DFT results

1. ordered Sn1.5Ge1.5N4 (No. 166): GLLB-SC electron effective mass m* 0.14 m_e
2. Ca2ScNbO6 (No. 123): GGA-PBE (remark: doubtful) electron effective mass m* 0.43 m_e
3. Pb2InTaO6 (P4/mmm): vdW-DF-cx (remark: doubtful) electron effective mass m* 0.46 m_e
4. ZrSiC2 (No. 156): r²SCAN (remark: doubtful) electron effective mass m* 0.56 m_e
5. SnWO5 (No. 31), -3.6% uniaxial deformation along [001], cell otherwise fixed: GGA-PBEsol electron effective mass m* 0.73 m_e
6. In3GaSe3S, isolated sheet: GGA-PBE electron effective mass m* 0.18 m_e
7. Ba3PbS4 (No. 221): optB88-vdW electron effective mass m* 0.23 m_e
8. ordered Ge0.2Si0.8C (No. 8): GLLB-SC (remark: doubtful) electron effective mass m* 0.31 m_e
9. Y3In5N8 (No. 35), (001) plane strained biaxially by +2.4%: DFT-LDA electron effective mass m* 0.17 m_e
10. InGa2AlO6 (R3): GGA-PBEsol electron effective mass m* 0.25 m_e
11. buetschliite (K2CaC2O6), (0001) plane strained biaxially by +1.5%: PBEsol+D3 electron effective mass m* 1.21 m_e
12. In2GaAlO6 (Cm), +2.25% shear strain between [100] and [010]: GGA-PBEsol electron effective mass m* 0.21 m_e
13. PbSi4C5 (No. 160), (0001) plane strained biaxially by +1.2%: PBE+D3 electron effective mass m* 0.30 m_e
14. Y2TaNbO8 (No. 5), (001) plane strained biaxially by +1%: GGA-PBE (remark: doubtful) electron effective mass m* 3.49 m_e
15. glaserite-type K3NaCr2O8, uniaxial [0001] strain of +1%: GGA-PBEsol (remark: doubtful) electron effective mass m* 4.87 m_e
16. TiSn4S10 (No. 164): DFT-LDA electron effective mass m* 0.87 m_e